First-principles data

Q: What does r²SCAN ΔSCF give for a Ti atom (bonded to 5 N at 2.03 to 2.12 Å; 2.2 Å from the defect's centre; 2.1 Å into the electrode from the electrode's outer plane) at an N vacancy (4.2 Å into the electrode from the electrode's outer plane) in a stack of HfO2 (amorphous) contacted on both sides by TiN(001) (remark: atoms' shifts narrowly missed their lab check; one small model of the interface; the stack has a lower, rebuilt form)?
A: The Ti 2p core-level shift relative to the same atom in the defect-free structure is -0.26 eV.

Q: What does r²SCAN ΔSCF give for a Ti atom (bonded to 5 N at 1.93 to 2.15 Å; 2.2 Å from the defect's centre; 0.3 Å into the electrode from the electrode's outer plane) at an O vacancy (1.9 Å into the amorphous Al2O3 from the electrode's outer plane) in a stack of amorphous Al2O3 sandwiched between TiN(001) electrodes with 5.2 additional O atoms/nm² (remark: atoms' shifts narrowly missed their lab check; one small model of the interface; the stack has a lower, rebuilt form)?
A: The Ti 2p core-level shift relative to the same atom in the defect-free structure is -0.57 eV.

Q: What does r²SCAN ΔSCF give for the (V_Ti–F_O) defect complex in anatase titanium dioxide (space group I41/amd) (charge -3, atom: Ti with 5 O at 1.81 to 2.15 Å and 1 F at 1.97 Å, 2.0 Å from the defect) (remark: such values missed their lab check, which had only other elements)?
A: The ΔEB(Ti 2p) relative to the perfect crystal is -0.31 eV, the initial-state contribution to the Ti 2p core-level shift relative to the perfect crystal is -0.45 eV and the final-state contribution to the Ti 2p core-level shift relative to the perfect crystal is 0.14 eV.

Task: estimate the LAK ΔSCF on r²SCAN geometries result for a Ti atom (bonded to 3 N at 2.08 to 2.23 Å, 1 C at 2.09 Å and 2 O at 2.18 to 2.19 Å; bonded to the added C; in the electrode's outer plane that the polarization points away from) at C on O's site (1.4 Å outside the electrode's outer plane that the polarization points away from) in a stack of orthorhombic Hf0.5Zr0.5O2 between TiN(111) electrodes with 5.6 more O per nm² (remark: atoms' shifts narrowly missed their lab check; one small model of the interface; the oxide has a head-to-head domain wall).
Answer: Ti 2p core-level shift relative to the same atom in the defect-free structure 0.01 eV

Q: What does HSE06 ΔSCF on r²SCAN geometries give for the (H_i–Ti_Si) defect complex in β-silicon nitride (charge +1, atom: Ti with 4 N at 1.85 to 2.00 Å and 1 H at 2.27 Å, part of the defect) (remark: such values missed their lab check, which had only other elements)?
A: The Ti 2p core-level shift with respect to Ti_Si in the 0 charge state is 0.77 eV.

Task: estimate the PBEsol ΔSCF on r²SCAN geometries result for a Ti atom (bonded to 5 N at 2.00 to 2.38 Å, 1 O at 2.20 Å and 1 Cl at 2.39 Å; bonded to the added Cl; in the electrode's outer plane) at Cl on O's site (2.1 Å into the monoclinic ZrO2(010) from the electrode's outer plane) in a stack of monoclinic ZrO2(010) sandwiched between TiN(001) electrodes with an excess of 5.5 O atoms/nm² (remark: atoms' shifts narrowly missed their lab check; one small model of the interface).
Answer: Ti 2p core-level shift relative to the same atom in the defect-free structure -0.57 eV, Ti 2p ΔBE, initial-state part (with defect minus without, same atom) -0.46 eV and final-state (screening) contribution to the Ti 2p binding energy shift relative to the same atom in the defect-free structure -0.11 eV

Q: What does HSE06 ΔSCF on r²SCAN geometries give for the (V_Sr–V_O) defect complex in antiferrodistortive strontium titanate (charge 0, on the O site with 2 Ti at 1.96 Å and 4 Sr at 2.67 to 2.85 Å, atom: Ti with 5 O at 1.78 to 1.97 Å, 2.1 Å from the defect) (remark: such values missed their lab check, which had only other elements)?
A: The ΔEB(Ti 2p) relative to the perfect crystal is -0.32 eV.

Q: What does HSE06 ΔSCF on r²SCAN geometries give for the (H_i–Ti_Hf) defect complex in monoclinic hafnium oxide (space group P21/c) (charge +1, atom: Ti with 7 O at 1.86 to 2.33 Å and 1 H at 2.30 Å, part of the defect) (remark: such values missed their lab check, which had only other elements)?
A: The Ti 2p core-level shift with respect to Ti_Hf in the 0 charge state is 0.23 eV.

Q: What does PBEsol ΔSCF on r²SCAN geometries give for a Ti atom (bonded to 1 F at 1.98 Å and 5 N at 2.03 to 2.22 Å; bonded to the added F; in the electrode's outer plane against the amorphous HfO2) at interstitial F (1.8 Å into the amorphous HfO2 from the electrode's outer plane) in a stack of MIM capacitor with TiN(001) electrodes, amorphous HfO2 and amorphous SiO2 dielectrics and 1.7 added O per nm² (remark: atoms' shifts narrowly missed their lab check; one small model of the interface; includes a wider rearrangement of the stack)?
A: The Ti 2p core-level shift relative to the same atom in the defect-free structure is 0.19 eV, the Ti 2p ΔBE, initial-state part (with defect minus without, same atom) is 0.14 eV and the final-state (screening) contribution to the Ti 2p binding energy shift relative to the same atom in the defect-free structure is 0.05 eV.